Computed values

Compound  Symmetry  System  Functional  Remark  Electron band mass [mₑ]
CsLuCdSe3  Cmcm  on the lattice of CsLuCdTe3  SCAN  -  0.24
MgCdS2  P3m1  -  rMS-RPBEl  -  0.22
In2AlSb3  Imm2  -  DFT-PBEsol  doubtful: the gap is so narrow that the bands may be inverted  0.02
MgS2  Pa-3  -  PBEsol+SOC  -  0.70
Cd3Sn2Se3TeS  Cm  on the lattice of Cd3Zn2Se3TeS  DFT (r2SCAN)  -  0.25
BaBF$_5$  Pmn2$_1$  (001) plane strained biaxially by +1.5%  DFT (r2SCAN)  -  0.59
C$_{10}$H$_{20}$MgO$_{12}$  P$\bar{1}$  1 GPa  HSE06+D3(BJ)  -  1.92
LiZrRhSi  F-43m  -  DFT-PBEsol  -  0.45
double perovskite La$_2$MgGeO$_6$  -  (0001) plane strained biaxially by -2%  WC  -  1.39
α-MnSO$_4$  -  -  DFT-PBEsol  -  1.72
GaInO$_3$  P6$_1$  -  DFT-PBEsol  -  0.32
anticotunnite Li$_2$O  -  -  DFT (r2SCAN)  -  0.83
Ag2ZnSiO4  Pc  +1.6% biaxial strain in the (001) plane, other dimensions held  DFT-PBEsol  -  0.30
calcite-type InBO$_3$  R$\bar{3}$c  ε_[1$\bar{1}$00] = +1%, uniaxial  DFT (LDA)  -  0.46
Mo$_2$InCsO$_8$  P$\bar{3}$m1  ε_[11$\bar{2}$0] = +1.2%, uniaxial  DFT (r2SCAN)  doubtful  2.84
Y$_4$SiO$_8$  C2/m  3 GPa  mBJ  -  1.48
C10H6Ga2F4N4  C2/m  -  r²SCAN+rVV10  -  2.82
Si$_6$H$_{16}$O$_4$P$_2$  P$\bar{1}$  -  HSE06+D3(BJ)  doubtful  0.69
HgMg$_2$SSe$_2$  Cmc2$_1$  with the lattice vectors of Cd$_2$HgSSe$_2$  DFT-PBEsol  -  0.16
CS$_2$  Cmce  3 GPa  DFT (LDA)  doubtful  1.00
Bi$_2$Ba$_4$S  I4/mmm  1.5 GPa  SG4  -  0.34
Be$_4$NaP$_3$  R$\bar{3}$m  -  DFT (r2SCAN)  -  0.35
Mg2AgAlTe4  I-42m  -0.5% biaxial strain in the (100) plane  BEEF-vdW  -  0.15
AgLi$_3$I$_4$  Pc  -  HLE16  -  0.60